Q: What does HSE06 with spin–orbit coupling give for the In0.625Al0.25Ga0.125As/In0.125Ga0.875As0.125Sb0.875 interface on InP(001)?
A: The ΔEc (second layer relative to the first layer) is 0.528 eV, the ΔEv (first layer relative to the second layer) is -0.935 eV, the calculated band gap Eg of the first layer is 0.924 eV and the calculated band gap Eg of the second layer is 0.517 eV.